Computed values

bare Ir(111), ordered monolayer of the thiol C12H10S (R-SH → RS* + ½ H2, R = biphenyl-4-yl), 3.93 molecules per nm², 2 per cell by r2SCAN+rVV10 on rev-vdW-DF2 geometries (remark: not checked against measurements) => work function Φ of the uncoated substrate 5.65 eV
bare Al(111), ordered monolayer of the phosphonic acid C11H23O3P (R-PO(OH)2 → RPO3H* + ½ H2, R = undec-10-enyl), 4.84 molecules per nm², 1 per cell by rev-vdW-DF2 (remark: not checked against measurements) => work function Φ of the uncoated substrate 4.32 eV